Compound  Case  Theory  Remark  Et − Ev (0/-1), a-InGaZnO₄ [eV]  Et − Ev (-1/-2), a-InGaZnO₄ [eV]
Ga vacancy with extra H near the interface of a-SiO₂ deposited on a-InGaZnO₄  z = 2.6 Å into amorphous InGaZnO₄, with z = 0 at interface 1  TASK  one site in one model; a metastable level in HSE06; the glass itself may hold the carrier; includes a wider rearrangement of the stack; the same calculation in HSE06 missed its lab check  0.82  0.39